Compound, Space group, Case, Functional, Result
LiCrTe2, Fd-3m, transition: Curie, "r2SCAN fit to orders, mean field", mean-field TC from exchange constants fitted to the energies of magnetic configurations 309 K
rhombohedral La2TeI2, R-3m, -, optB86b-vdW, crystal density 5.75 g/cm^3; E_compound − E_competing phases 2 meV/atom; N(EF) 0.55 per eV per atom
orthorhombic LiGaSi2N4, Pmn2_1, -, HSE06, magnetic moment 0.0 Bohr magnetons per atom
cubic TiTc2Ga, Fm-3m, -, r2SCAN, B0 216 GPa
Ca2SCl2, P-3m1, -, HSE06, calculated band gap 4.8 eV
B2 ScAl, Pm-3m, -, r2SCAN, magnetic moment 0.0 Bohr magnetons per atom
spinel Lu2MgS4, -, -, r2SCAN, hydrolysis energy (forming H2S) -0.61 eV per H₂O
tetragonal La2MnO4, I4/mmm, -, r2SCAN+rVV10, crystal density 6.80 g/cm^3; E_compound − E_competing phases 95 meV/atom; crystal binding energy relative to isolated atoms 6.48 eV/atom; N(EF) 0.12 per eV per atom
orthorhombic CsAuSe, Cmcm, -, r2SCAN+rVV10, crystal density 6.50 g/cm^3; E_compound − E_competing phases -35 meV/atom; crystal binding energy relative to isolated atoms 3.29 eV/atom
Tb3Ta2B10, C2/m, no spin, PBE, volume 11 Å³/atom
monoclinic Li2AgO2, C2/m, -, r2SCAN, maximum on-site magnetic moment 0.39 Bohr magnetons
hexagonal Th7Rh3, P6_3mc, -, r2SCAN, B0 78 GPa
hexagonal TiCrB, P-62m, -, r2SCAN, crystal density 5.51 g/cm^3; E_compound − E_competing phases 157 meV/atom; crystal binding energy relative to isolated atoms 5.23 eV/atom; N(EF) 0.57 per eV per atom
cubic tetraiodogermane (GeI4), I-43m, -, rev-vdW-DF2, magnetic moment 0.0 Bohr magnetons per atom
tetragonal LiTlO2, I4_1/amd, -, r2SCANh, calculated direct band gap 2.48 eV; calculated band gap including spin-orbit coupling 1.16 eV; crystal density 8.56 g/cm^3; E_compound − E_competing phases 34 meV/atom
MgZnO2, I41/amd, -, PBE, ΔHf -2.0 eV/atom